Simulation summary

crystal & symmetry & functional & density [g/cm³] & energy above the convex hull of competing phases [meV/atom] & E$_{coh}$ per atom [eV/atom] \\
\hline
ScIn$_{28}$Ga$_3$O$_{48}$ & P$\bar{1}$ & r2SCAN meta-GGA & 6.90 & 18 & 4.62 \\